Computed values

Fe9W2Sc in R-3m / r2SCAN meta-GGA / plasma frequency ω_p: 2.89 eV / v_F,rms: 2.83 ×10⁵ m/s / figure of merit ρ_0λ: 17.9 ×10⁻¹⁶ Ω m² / ħω_p,min: 2.87 eV / maximum plasma energy ħω_p: 2.93 eV / ρλ product along the best axis: 17.6 ×10⁻¹⁶ Ω m²
Zn3CoNb2 in P63/mmc / r2SCAN meta-GGA / plasma frequency ω_p: 2.91 eV / v_F,rms: 2.70 ×10⁵ m/s / figure of merit ρ_0λ: 17.3 ×10⁻¹⁶ Ω m² / ħω_p,min: 2.86 eV / maximum plasma energy ħω_p: 3.01 eV / ρλ product along the best axis: 17.1 ×10⁻¹⁶ Ω m²